formula; case; theory; remark; charge state with the lowest formation energy at every Fermi level in the Si₀.₇₅Ge₀.₂₅ gap [e]
Si dangling-bond defect (one Ge, one O and one Si neighbor) after Br addition near the boundary between HfO₂/SiO₂ and Si₀.₇₅Ge₀.₂₅(001) strained to the Si lattice parameter; 0.6 Å into the Si0.75Ge0.25 from interface 1, the upper (001) face of Si0.75Ge0.25 against SiO2; HSE06 hybrid DFT; "one site in one model; shallow levels aren't counted; a lower structure may be missing"; 0.00
V_Si near the SiO₂/Si₀.₇₅Ge₀.₂₅(001) interface (Si₀.₇₅Ge₀.₂₅ pseudomorphic to Si); 2.0 Å into the Si0.75Ge0.25 from interface 2, at a site bonded to 4 Si; TASK; "one site in one model; shallow levels aren't counted; the defect moves or rebonds away from this site; includes a wider rearrangement of the stack"; 0.00